Simulation summary

## ZrN in Fm3̄m, Mg incorporated on the Zr sublattice
r2SCAN meta-GGA results
Bader charge of Mg: 1.73 e
magnetic moment of Mg: 0 μB
shortest Mg-N distance: 2.26 Å

## MgO in Fm-3m, Os on Mg's site, charge 0, atom: Mg with 6 O at 2.10 to 2.11 Å, 3.0 Å from the defect
r2SCAN meta-GGA results
Bader charge of Mg (ground state): 1.67 e
change in the Bader charge of Mg (from the perfect crystal): 0.00 e